First-principles data

Within r²SCAN, the Al–vacancy complex (Al_Hf–Vac_O) in monoclinic HfO2 (P21/c) (-1 charge state, on the oxygen site with 4 hafnium neighbors between 2.14 and 2.25 Å) (remark: such values missed their lab check, which had only other elements; the frozen core may make Hf's shifts 10 to 20% too large) is found to have a Hf 4f binding energy shift relative to defect-free bulk in the initial-state approximation (single atom 2.6 Å from the defect centre) of -0.54 eV, a Hf 4f binding energy shift relative to defect-free bulk in the initial-state approximation (single atom 2.7 Å from the defect centre) of -0.59 eV, a Hf 4f binding energy shift relative to defect-free bulk in the initial-state approximation (single atom 3.0 Å from the defect centre) of -0.42 eV and a Hf 4f binding energy shift relative to defect-free bulk in the initial-state approximation (single atom 3.3 Å from the defect centre) of -0.30 eV.